Computed values

Q: What does DFT (r2SCAN) give for a Ti-for-Nb substitution (Ti(Nb)) in Sc2NbZn in P4/mmm (substituted fraction x = 1/8)?
A: The lattice constant a is 3.133 Å, the lattice constant c is 7.957 Å, the mean distance from the doped site to its 12 nearest neighbours is 3.082 Å and the change in volume per atom is 0.044 %.

Task: estimate the r²SCAN+D3(BJ) result for Sn2S2SeTe in Pm.
Answer: lattice constant a 6.230 Å, lattice constant b 3.826 Å, lattice constant c 6.602 Å, density 5.361 g/cm³, mean distance to the nearest neighbour 2.673 Å and mean distance from Sn to its 6 nearest neighbours 2.705 Å

Q: What does hybrid DFT (HSE06) give for K8Sc4In4PO15 in Cm?
A: The lattice constant a is 11.49 Å, the lattice constant b is 13.16 Å and the lattice constant c is 7.328 Å.

Task: estimate the DFT (r2SCAN) result for Cu2HgSnS3Te in Cm.
Answer: lattice constant a 8.133 Å, lattice constant b 8.128 Å and lattice constant c 6.917 Å

Task: estimate the r²SCAN+D3(BJ) result for Na substituting for In in β-InSe in P63/mmc (1 in 16).
Answer: lattice constant a 4.061 Å, lattice constant c 16.73 Å, mean distance from the doped site to its 4 nearest neighbours 3.061 Å and change in volume per atom 0.226 %

Task: estimate the DFT (r2SCAN) result for Au substituting for Be (site 1 of 2) in Be2SnSiP4 in I-4 (1 in 10).
Answer: lattice constant a 5.275 Å, lattice constant c 10.67 Å, mean distance from the doped site to its 4 nearest neighbours 2.394 Å and change in volume per atom 1.726 %

Task: estimate the DFT (r2SCAN) result for a Mg-for-Al substitution (Mg(Al)) (next to 2 P and 2 Sb) in Al3PAsSb in C222_1 (substituted fraction x = 1/12).
Answer: lattice constant a 5.808 Å, lattice constant b 17.43 Å, lattice constant c 5.758 Å, mean distance from the doped site to its 4 nearest neighbours 2.636 Å and change in volume per atom 1.171 %

Q: What does DFT (r2SCAN) give for SrGaSi in I41md?
A: The lattice constant a is 4.393 Å and the lattice constant c is 14.66 Å.

Q: What does DFT (r2SCAN) give for Ga substituting for Co in C15 NbCo2 in Fd-3m (1 in 16)?
A: The lattice constant a is 6.703 Å, the mean distance from the doped site to its 6 nearest neighbours is 2.395 Å and the change in volume per atom is 1.297 %.

Task: estimate the DFT (r2SCAN) result for an Y-for-La substitution (Y(La)) (site 2 of 3) in La7Rh3 in P6_3mc (substituted fraction x = 1/28).
Answer: lattice constant a 10.09 Å, lattice constant c 6.603 Å, mean distance from the doped site to its 2 nearest neighbours 2.956 Å and change in volume per atom -0.473 %

Task: estimate the DFT (r2SCAN) result for ordered Ga0.4Al0.6N in Imm2.
Answer: lattice constant a 3.129 Å, lattice constant b 15.64 Å, lattice constant c 4.416 Å, density 4.463 g/cm³, mean distance to the nearest neighbour 1.899 Å and mean distance from Ga to its 4 nearest neighbours 1.953 Å

Task: estimate the DFT (r2SCAN) result for a La-for-Sr substitution (La(Sr)) in ordered Sr0.125Ca0.875 in Fm-3m (substituted fraction x = 1/4).
Answer: lattice constant a 11.23 Å, mean distance from the doped site to its 12 nearest neighbours 3.913 Å and change in volume per atom -1.087 %

Task: estimate the DFT (r2SCAN) result for an In-for-Sb substitution (In(Sb)) in Sc3Hf2Sb3 in P6_3/mcm (substituted fraction x = 1/12).
Answer: lattice constant a 8.458 Å, lattice constant c 5.807 Å, mean distance from the doped site to its 11 nearest neighbours 3.087 Å and change in volume per atom 0.104 %

Q: What does DFT (r2SCAN) give for an In-for-Ti substitution (In(Ti)) (site 2 of 2) in La4Ti3O12 in R-3 (substituted fraction x = 1/6)?
A: The lattice constant a is 5.608 Å, the lattice constant c is 26.26 Å, the mean distance from the doped site to its 6 nearest neighbours is 2.132 Å and the change in volume per atom is 1.825 %.

Task: estimate the DFT (r2SCAN) result for Ti4CuTe8 in F-43m.
Answer: lattice constant a 11.23 Å, density 5.986 g/cm³, mean distance to the nearest neighbour 2.667 Å and mean distance from Ti to its 6 nearest neighbours 2.791 Å

Task: estimate the DFT (r2SCAN) result for GaBiV2O8 in P-1.
Answer: lattice constant a 4.821 Å, lattice constant b 5.951 Å, lattice constant c 10.04 Å, density 6.016 g/cm³, mean distance to the nearest neighbour 1.814 Å and mean distance from Ga to its 5 nearest neighbours 1.943 Å

Task: estimate the DFT (r2SCAN) result for Br substituting for S (site 1 of 3) in GeS2 in Fdd2 (1 in 24).
Answer: lattice constant a 11.84 Å, lattice constant b 23.04 Å, lattice constant c 7.073 Å, mean distance from the doped site to its 2 nearest neighbours 2.760 Å and change in volume per atom -4.290 %

Q: What does r²SCAN+D3(BJ) give for a Sb-for-Se substitution (Sb(Se)) (site 4 of 4) in HfZr2TaSe8 in C2/m (substituted fraction x = 1/16)?
A: The lattice constant a is 25.73 Å, the lattice constant b is 3.684 Å, the lattice constant c is 6.403 Å, the mean distance from the doped site to its 3 nearest neighbours is 2.902 Å and the change in volume per atom is 0.293 %.

Q: What does DFT (r2SCAN) give for an O-for-S substitution (O(S)) (site 4 of 7) in ordered InSe0.125S0.875 in Pm (substituted fraction x = 1/14)?
A: The lattice constant a is 4.752 Å, the lattice constant b is 3.950 Å, the lattice constant c is 21.22 Å, the mean distance from the doped site to its 3 nearest neighbours is 2.138 Å and the change in volume per atom is -1.294 %.

Task: estimate the hybrid DFT (HSE06) result for Cd3Hg3S4Se2 in P1.
Answer: lattice constant a 7.329 Å, lattice constant b 7.351 Å, lattice constant c 7.352 Å, density 6.293 g/cm³, mean distance to the nearest neighbour 2.576 Å and mean distance from Hg to its 4 nearest neighbours 2.603 Å

Task: estimate the DFT (r2SCAN) result for an As-for-Se substitution (As(Se)) (site 1 of 3) in Hg4Zn2Se3Te3 in Pm (substituted fraction x = 1/6).
Answer: lattice constant a 7.530 Å, lattice constant b 4.357 Å, lattice constant c 10.88 Å, mean distance from the doped site to its 4 nearest neighbours 2.487 Å and change in volume per atom -0.879 %

Q: What does DFT (r2SCAN) give for a sheet of TiMoReS6?
A: The lattice constant a is 3.203 Å, the lattice constant b is 16.79 Å and the height between the outermost atoms is 3.057 Å.

Task: estimate the DFT (r2SCAN) result for a Co-for-Pd substitution (Co(Pd)) in Sc2Pd in Fd-3m (substituted fraction x = 1/8).
Answer: lattice constant a 12.40 Å, mean distance from the doped site to its 12 nearest neighbours 2.981 Å and change in volume per atom -1.186 %

Q: What does hybrid DFT (HSE06) give for Co substituting for Cr in Rb2CrH5 in P4/mmm (1 in 4) (remark: not the ground state)?
A: The lattice constant a is 6.252 Å, the lattice constant c is 3.617 Å, the mean distance from the doped site to its 6 nearest neighbours is 1.595 Å and the change in volume per atom is -2.844 %.